Calculated properties

Q: What does GGA-PBEsol give for a (110)-oriented surface of AuLa [Pm-3m] (10.5 Å thin film)?
A: The mean nearest-neighbour (NN) spacing is 3.057 Å, the slab thickness between the outermost nuclei is 8.069 Å and the minimum interatomic distance is 3.043 Å.

Q: What does GGA-PBE give for a (110)-oriented surface of tetragonal S2Si (8.0 Å thin film)?
A: The mean nearest-neighbour (NN) spacing is 2.080 Å, the slab thickness between the outermost nuclei is 7.843 Å and the minimum interatomic distance is 1.951 Å.

Q: What does GGA-PBEsol give for a (100)-oriented surface of ordered AlP0.5As0.5 [Pmn2_1] (7.9 Å thin film)?
A: The mean nearest-neighbour (NN) spacing is 2.367 Å, the slab thickness between the outermost nuclei is 6.517 Å and the minimum interatomic distance is 2.331 Å.

Q: What does GGA-PBE give for a (010)-oriented surface of ordered Cd0.75Zn0.25S0.5Se0.5 [Cm] (10.4 Å thin film)?
A: The mean nearest-neighbour (NN) spacing is 2.465 Å, the slab thickness between the outermost nuclei is 8.930 Å and the minimum interatomic distance is 2.310 Å.

Q: What does GGA-PBEsol give for a (11-20)-oriented surface of AuSbTe2 [R3m] (6.2 Å thin film)?
A: The mean nearest-neighbour (NN) spacing is 2.772 Å, the slab thickness between the outermost nuclei is 4.240 Å and the minimum interatomic distance is 2.674 Å.

Q: What does GGA-PBE give for the (11-20) surface of In2AsSb [P3m1] (4.5 Å film)?
A: The mean nearest-neighbour (NN) spacing is 2.677 Å, the slab thickness between the outermost nuclei is 3.115 Å and the minimum interatomic distance is 2.627 Å.

Q: What does GGA-PBEsol give for a (10-10) film of ZnO (about 8 Å thick, with S for the outermost O)?
A: The mean nearest-neighbour (NN) spacing is 2.000 Å, the vertical distance between the top and bottom atoms is 7.945 Å and the substituent–host nearest-neighbor distance in the film is 2.191 Å.

Task: estimate the GGA-PBEsol result for a (0001)-oriented surface of O3Sc2 [P-3m1] (11.1 Å thin film).
Answer: mean nearest-neighbour (NN) spacing 2.101 Å, slab thickness between the outermost nuclei 9.605 Å and minimum interatomic distance 2.021 Å